Computed values

## YNb3S6 (space group P63/mcm), electron carriers
r2SCAN+SOC results
remark: The undoped crystal's own electrons and holes change the coefficient by 10 μV/K or more up to 10¹⁸ per cm³ at 600 K and up to 10¹⁹ at 900 K, and the second set's often at heavier doping and lower temperature too. Those values hang on the gap, and on giving electrons and holes the same relaxation time. r2SCAN usually makes a gap too narrow. HSE06 gives these bands a gap of 0.85 eV
Seebeck coefficient at 300 K (doping 1e+21 per cm³): -37 μV/K

## TlBa2(OH)7 (space group C2/c), holes
HSE06+SOC results
remark: The holes are so heavy that they may hop rather than move in bands, which the calculation assumes
Seebeck coefficient at 300 K (doping 1e+21 per cm³): 130 μV/K

## AgCu3In4Te8 (space group P1), positive charge carriers (holes)
r2SCAN+SOC results
remark: The undoped crystal's own electrons and holes change the coefficient by 10 μV/K or more up to 10¹⁸ per cm³ at 600 K and up to 10¹⁹ at 900 K, and the second set's often at heavier doping and lower temperature too. Those values, of which some even have their sign reversed, hang on the gap, and on giving electrons and holes the same relaxation time. r2SCAN usually makes a gap too narrow. HSE06 gives these bands a gap of 0.75 eV
Seebeck coefficient at 300 K (doping 1e+21 per cm³): 27 μV/K

## Sr3In4Pb (space group Cmcm), positive charge carriers (holes)
r2SCAN+SOC results
remark: The undoped crystal's own electrons and holes change the coefficient by 10 μV/K or more up to 10²⁰ per cm³ at 300 K, up to 10²¹ at 600 K and up to 10²¹ at 900 K, and the second set's often at heavier doping and lower temperature too. Those values hang on the overlap, and on giving electrons and holes the same relaxation time. r2SCAN can close a real gap. HSE06 gives these bands no gap
Seebeck coefficient at 300 K (doping 1e+18 per cm³): 1 μV/K

## orthorhombic Y2W3O12 (space group Pbcn), electrons
r2SCAN+SOC results
Seebeck coefficient at 300 K (doping 1e+21 per cm³): -53 μV/K

## ZnS (space group P63mc), electron carriers
HSE06+SOC results
Seebeck coefficient at 300 K (doping 1e+19 per cm³): -117 μV/K
Seebeck coefficient at 300 K (doping 1e+20 per cm³): -28 μV/K

## 3R-LaCuO2, positive charge carriers (holes)
HSE06+SOC results
Seebeck coefficient at 300 K (doping 1e+18 per cm³): 780 μV/K
Seebeck coefficient at 300 K (doping 1e+19 per cm³): 582 μV/K
Seebeck coefficient at 300 K (doping 1e+20 per cm³): 384 μV/K
Seebeck coefficient at 300 K (doping 1e+21 per cm³): 190 μV/K

## AlSnSe (space group R-3m), electron carriers
r2SCAN+SOC results
remark: The undoped crystal's own electrons and holes change the coefficient by 10 μV/K or more up to 10²¹ per cm³ at 300 K, up to 10²¹ at 600 K and up to 10²¹ at 900 K, and the second set's often at heavier doping and lower temperature too. Those values, of which some even have their sign reversed, hang on the overlap, and on giving electrons and holes the same relaxation time. r2SCAN can close a real gap. HSE06 gives these bands no gap
Seebeck coefficient at 300 K (doping 1e+18 per cm³): 2 μV/K
Seebeck coefficient at 300 K (doping 1e+19 per cm³): 2 μV/K
Seebeck coefficient at 300 K (doping 1e+20 per cm³): -2 μV/K

## Ba2ZnZrS5 (space group Cmc21), positive charge carriers (holes)
r2SCAN+SOC results
remark: The undoped crystal's own electrons and holes change the coefficient by 10 μV/K or more up to 10¹⁸ per cm³ at 900 K, and the second set's often at heavier doping and lower temperature too. Those values hang on the gap, and on giving electrons and holes the same relaxation time. r2SCAN usually makes a gap too narrow. HSE06 gives these bands a gap of 1.78 eV
Seebeck coefficient at 300 K (doping 1e+21 per cm³): 67 μV/K

## Ba(OH)Cl (space group Pnma), electron carriers
HSE06+SOC results
Seebeck coefficient at 300 K (doping 1e+18 per cm³): -421 μV/K
Seebeck coefficient at 300 K (doping 1e+19 per cm³): -229 μV/K
Seebeck coefficient at 300 K (doping 1e+20 per cm³): -78 μV/K
Seebeck coefficient at 300 K (doping 1e+21 per cm³): -35 μV/K

## BaMgSnSb2 (space group Cmc21), holes
r2SCAN+SOC results
remark: The undoped crystal's own electrons and holes change the coefficient by 10 μV/K or more up to 10²¹ per cm³ at 300 K, up to 10²¹ at 600 K and up to 10²¹ at 900 K, and the second set's often at heavier doping and lower temperature too. Those values, of which some even have their sign reversed, hang on the overlap, and on giving electrons and holes the same relaxation time. r2SCAN can close a real gap. HSE06 gives these bands no gap
Seebeck coefficient at 300 K (doping 1e+21 per cm³): 9 μV/K

## YWC2 (space group Pnma), positive charge carriers (holes)
HSE06+SOC results
Seebeck coefficient at 300 K (doping 1e+18 per cm³): 0 μV/K
Seebeck coefficient at 300 K (doping 1e+19 per cm³): 0 μV/K
Seebeck coefficient at 300 K (doping 1e+20 per cm³): 0 μV/K
Seebeck coefficient at 300 K (doping 1e+21 per cm³): 2 μV/K

## CsReF8 (space group P4/nmm), positive charge carriers (holes)
HSE06+SOC results
remark: The holes are so heavy that they may hop rather than move in bands, which the calculation assumes
Seebeck coefficient at 300 K (doping 1e+18 per cm³): 844 μV/K
Seebeck coefficient at 300 K (doping 1e+19 per cm³): 646 μV/K
Seebeck coefficient at 300 K (doping 1e+20 per cm³): 447 μV/K
Seebeck coefficient at 300 K (doping 1e+21 per cm³): 244 μV/K

## MgTe (space group R3m), electrons
HSE06+SOC results
Seebeck coefficient at 300 K (doping 1e+20 per cm³): -41 μV/K

## Ba2TiSe3S (space group Immm), positive charge carriers (holes)
r2SCAN+SOC results
remark: The undoped crystal's own electrons and holes change the coefficient by 10 μV/K or more up to 10²⁰ per cm³ at 300 K, up to 10²⁰ at 600 K and up to 10²¹ at 900 K, and the second set's often at heavier doping and lower temperature too. Those values, of which some even have their sign reversed, hang on the gap, and on giving electrons and holes the same relaxation time. r2SCAN usually makes a gap too narrow. HSE06 gives these bands a gap of 0.36 eV
Seebeck coefficient at 300 K (doping 1e+19 per cm³): -16 μV/K

## LiLaGe2 (space group Pnma), electrons
HSE06+SOC results
Seebeck coefficient at 300 K (doping 1e+18 per cm³): 4 μV/K
Seebeck coefficient at 300 K (doping 1e+19 per cm³): 4 μV/K
Seebeck coefficient at 300 K (doping 1e+20 per cm³): 4 μV/K

## LuBiO3 (space group R3c), positive charge carriers (holes)
HSE06+SOC results
Seebeck coefficient at 300 K (doping 1e+18 per cm³): 756 μV/K
Seebeck coefficient at 300 K (doping 1e+19 per cm³): 558 μV/K
Seebeck coefficient at 300 K (doping 1e+20 per cm³): 360 μV/K
Seebeck coefficient at 300 K (doping 1e+21 per cm³): 170 μV/K

## SrCa2PN (space group P4/mmm), positive charge carriers (holes)
HSE06+SOC results
Seebeck coefficient at 300 K (doping 1e+18 per cm³): 364 μV/K
Seebeck coefficient at 300 K (doping 1e+19 per cm³): 182 μV/K
Seebeck coefficient at 300 K (doping 1e+20 per cm³): 81 μV/K
Seebeck coefficient at 300 K (doping 1e+21 per cm³): 31 μV/K

## Sb4SiTe7 (space group P-3m1), positive charge carriers (holes)
r2SCAN+SOC results
remark: The undoped crystal's own electrons and holes change the coefficient by 10 μV/K or more up to 10¹⁸ per cm³ at 300 K, up to 10¹⁹ at 600 K and up to 10²⁰ at 900 K, and the second set's often at heavier doping and lower temperature too. Those values hang on the gap, and on giving electrons and holes the same relaxation time. r2SCAN usually makes a gap too narrow. HSE06 gives these bands a gap of 0.08 eV
Seebeck coefficient at 300 K (doping 1e+21 per cm³): 8 μV/K

## LaRhTeO6 (space group P-31c), electron carriers
HSE06+SOC results
Seebeck coefficient at 300 K (doping 1e+18 per cm³): -750 μV/K
Seebeck coefficient at 300 K (doping 1e+19 per cm³): -551 μV/K
Seebeck coefficient at 300 K (doping 1e+20 per cm³): -353 μV/K
Seebeck coefficient at 300 K (doping 1e+21 per cm³): -151 μV/K

## Zn4B6O12Se (space group I-43m), positive charge carriers (holes)
HSE06+SOC results
Seebeck coefficient at 300 K (doping 1e+18 per cm³): 727 μV/K
Seebeck coefficient at 300 K (doping 1e+19 per cm³): 529 μV/K
Seebeck coefficient at 300 K (doping 1e+20 per cm³): 335 μV/K
Seebeck coefficient at 300 K (doping 1e+21 per cm³): 166 μV/K

## Cs3CdH5 (space group I4/mcm), electrons
HSE06+SOC results
Seebeck coefficient at 300 K (doping 1e+18 per cm³): -572 μV/K
Seebeck coefficient at 300 K (doping 1e+19 per cm³): -374 μV/K
Seebeck coefficient at 300 K (doping 1e+20 per cm³): -183 μV/K
Seebeck coefficient at 300 K (doping 1e+21 per cm³): -51 μV/K

## Ge2TeSe (space group R-3m), electrons
HSE06+SOC results
Seebeck coefficient at 300 K (doping 1e+18 per cm³): -405 μV/K
Seebeck coefficient at 300 K (doping 1e+19 per cm³): -238 μV/K
Seebeck coefficient at 300 K (doping 1e+20 per cm³): -142 μV/K
Seebeck coefficient at 300 K (doping 1e+21 per cm³): -82 μV/K

## NaTa3N5 (space group Cmcm), electron carriers
HSE06+SOC results
Seebeck coefficient at 300 K (doping 1e+21 per cm³): 8 μV/K

## Zn2Ni3O8 (space group C2/m), positive charge carriers (holes)
HSE06+SOC results
Seebeck coefficient at 300 K (doping 1e+18 per cm³): 737 μV/K
Seebeck coefficient at 300 K (doping 1e+19 per cm³): 538 μV/K
Seebeck coefficient at 300 K (doping 1e+20 per cm³): 341 μV/K
Seebeck coefficient at 300 K (doping 1e+21 per cm³): 152 μV/K

## SrUO4 (space group R-3m), positive charge carriers (holes)
HSE06+SOC results
Seebeck coefficient at 300 K (doping 1e+18 per cm³): 754 μV/K
Seebeck coefficient at 300 K (doping 1e+19 per cm³): 555 μV/K
Seebeck coefficient at 300 K (doping 1e+20 per cm³): 358 μV/K
Seebeck coefficient at 300 K (doping 1e+21 per cm³): 166 μV/K

## KNOF2 (space group Pnma), positive charge carriers (holes)
HSE06+SOC results
remark: The holes are so heavy that they may hop rather than move in bands, which the calculation assumes
Seebeck coefficient at 300 K (doping 1e+18 per cm³): 878 μV/K
Seebeck coefficient at 300 K (doping 1e+19 per cm³): 680 μV/K
Seebeck coefficient at 300 K (doping 1e+20 per cm³): 481 μV/K
Seebeck coefficient at 300 K (doping 1e+21 per cm³): 282 μV/K

## Ag6SiO4(SO4) (space group I41/amd), electrons
r2SCAN+SOC results
remark: The undoped crystal's own electrons and holes change the coefficient by 10 μV/K or more up to 10¹⁹ per cm³ at 300 K, up to 10²⁰ at 600 K and up to 10²⁰ at 900 K, and the second set's often at heavier doping and lower temperature too. Those values hang on the gap, and on giving electrons and holes the same relaxation time. r2SCAN usually makes a gap too narrow. HSE06 gives these bands a gap of 0.90 eV
Seebeck coefficient at 300 K (doping 1e+21 per cm³): -22 μV/K

## Cu2AuSbS4 (space group I-42m), electron carriers
HSE06+SOC results
Seebeck coefficient at 300 K (doping 1e+18 per cm³): -194 μV/K
Seebeck coefficient at 300 K (doping 1e+19 per cm³): -72 μV/K
Seebeck coefficient at 300 K (doping 1e+20 per cm³): -66 μV/K

## BaS4O13 (space group C2/c), electron carriers
HSE06+SOC results
Seebeck coefficient at 300 K (doping 1e+21 per cm³): -18 μV/K

## C2H3KN8O2 (space group P-1), electrons
r2SCAN+SOC results
Seebeck coefficient at 300 K (doping 1e+21 per cm³): -77 μV/K

## ZrP2 (space group Pnma), electron carriers
HSE06+SOC results
Seebeck coefficient at 300 K (doping 1e+18 per cm³): -1 μV/K
Seebeck coefficient at 300 K (doping 1e+19 per cm³): -1 μV/K